DFT results

| Formula | Symmetry | Theory | Result |
|---|---|---|---|
| triclinic C3Ca20O42Si8 | P1 | r2SCAN | ρ 2.96 g/cm³; energy relative to the most stable decomposition products 62 meV/atom; cohesive energy per atom 6.11 eV/atom |
| orthorhombic C3Ta2W2 | Pmc2_1 | r2SCAN | shear modulus G 155 GPa; E 402 GPa |
| rhombohedral GeInNi3S2 | R-3m | r2SCAN | shear modulus G 45 GPa; E 115 GPa |
| monoclinic Al8O14Sn | C2/m | r2SCAN | bulk modulus K 133 GPa |